Task: estimate the DFT-LDA result for LuScTi2O7 in No. 5 (remark: doubtful: it includes the strain energy of another functional's geometry).
Answer: energy of mixing ΔE_mix (reference states: Lu2Ti2O7 and Sc2Ti2O7, both in space group C2/m) 2.117 meV/atom